DFT results

When a surface Rh atom (bonded to 9 Rh, and to Si of the adsorbate; 0.1 Å above the adsorbate-free surface's top heavy atom) beside reacted SiH3 (split into SiH (on Rh) and 2 × H (on Rh)) on bare Rh(111) surface (adsorbed at an areal density of 1.01/nm²) is calculated with r²SCAN+rVV10 (remark: other products may be lower), the shortest Rh–Rh bond is 2.61 Å, the longest Rh-Rh bond distance is 2.79 Å and the surface–adsorbate Rh–Si bond length is 2.28 Å.